Calculated properties

According to PBE, Ag3Bi2SbS6 (P-3m1) (remark: doubtful: the gap is so narrow that the bands may be inverted) has a hole mass (harmonic mean over directions) of 0.292 m_e.
At the PBE level, In5GaN4As2 (P31m) (remark: doubtful: it includes the strain energy of another functional's geometry) shows a formation energy of 0.16 eV/atom.
At the PBEsol level, Al$_{6}$N$_{5}$Sb (#156) shows a volume of 12.8 Å³/atom.
According to rVV10, Ge4SSe3 (Pm) (remark: without LO-TO splitting) has a highest zone-center phonon of 270 cm-1.